Computed values

With DFT (r2SCAN), we obtain for substitutional W on Si sites at the (112)[1-10] symmetric tilt grain boundary of C11b-WSi2 (substituting for Si on the boundary plane, one antisite atom per 0.82 nm²) (remark: not checked against measurements; the antisite atom relaxes over 1 Å off that site) a segregation energy from a substitutional site in bulk WSi2 (negative if bound) of -2.77 eV.